Calculated properties

- Hf4TaOs5 in P4/mmm, #123, (215) surface: r²SCAN E_surf 2.88 J/m²
- alpha-silicon nitride, Ga(Si) center: the study of a defect (r2SCAN, along one configuration coordinate) full width at half-maximum (FWHM) of the defect-related PL band at 300 K 0.63 eV, HR factor of the defect 8.4